Q: What does HSE06 hybrid DFT give for Hg2Zn6Se5STe2 [P1, #1] (small pair separation)?
A: The d_min(S–S) is 3.982 Å.

Q: What does GGA-PBEsol give for V4SO7 [Cm] (far pair)?
A: The d_min(S–S) is 4.101 Å.

Q: What does r2SCAN meta-GGA give for Nb7B6S [P-1, #2] (small pair separation)?
A: The d_min(S–S) is 2.531 Å.